Calculated properties

With scalar-relativistic Hartree-Fock, we obtain for an isolated pair of neutral Y and Lu atoms (lowest electronic state found, classical scattering by the repulsive part of the potential, by centre-of-mass energy) (remark: not checked against measurements) a MTCS at 100 eV of 5.14 Å², a MTCS at 300 eV of 3.24 Å², a MTCS at 1000 eV of 1.82 Å² and a MTCS at 3000 eV of 1.01 Å². Calculations on a pair of neutral Zn and Re atoms in vacuum (energies in the center-of-mass system, classical scattering by the repulsive branch of the lowest state identified) with scalar-relativistic ωB97M-V (remark: not checked against measurements) yield a MTCS at 100 eV of 4.42 Å², a MTCS at 300 eV of 2.82 Å², a MTCS at 1000 eV of 1.62 Å² and a MTCS at 3000 eV of 0.916 Å². Calculations on a pair of neutral Fe and Br atoms in vacuum (energies in the center-of-mass system, classical scattering by the repulsive branch of the lowest state identified) with scalar-relativistic CCSD(T) (remark: not checked against measurements; less sure, as one determinant describes the pair poorly) yield a MTCS at 100 eV of 3.76 Å², a MTCS at 300 eV of 2.36 Å² and a MTCS at 1000 eV of 1.27 Å². Calculations on a pair of neutral Ge and Hg atoms in vacuum (energies in the center-of-mass system, classical scattering by the repulsive branch of the lowest state identified) with scalar-relativistic LDA (remark: not checked against measurements) yield a MTCS at 100 eV of 4.80 Å², a MTCS at 300 eV of 3.15 Å², a MTCS at 1000 eV of 1.78 Å² and a MTCS at 3000 eV of 0.986 Å². With scalar-relativistic PBE0, we obtain for a pair of neutral B and Tl atoms in vacuum (energies in the center-of-mass system, classical scattering by the repulsive branch of the lowest state identified) (remark: not checked against measurements) a MTCS at 100 eV of 2.81 Å², a MTCS at 300 eV of 1.63 Å², a MTCS at 1000 eV of 0.787 Å² and a MTCS at 3000 eV of 0.354 Å². Calculations on a pair of neutral Al and Pb atoms in vacuum (energies in the center-of-mass system, classical scattering by the repulsive branch of the lowest state identified) with scalar-relativistic MP2 (remark: not checked against measurements) yield a MTCS at 100 eV of 4.20 Å² and a MTCS at 300 eV of 2.58 Å². Calculations on an isolated pair of neutral Al and Ir atoms (lowest electronic state found, classical scattering by the repulsive part of the potential, by centre-of-mass energy) with scalar-relativistic MP2 (remark: not checked against measurements) yield a MTCS at 100 eV of 3.85 Å² and a MTCS at 300 eV of 2.39 Å². Calculations on a pair of neutral Ti and Kr atoms in vacuum (energies in the center-of-mass system, classical scattering by the repulsive branch of the lowest state identified) with scalar-relativistic r²SCAN (remark: not checked against measurements) yield a MTCS at 100 eV of 4.22 Å², a MTCS at 300 eV of 2.49 Å², a MTCS at 1000 eV of 1.24 Å² and a MTCS at 3000 eV of 0.606 Å².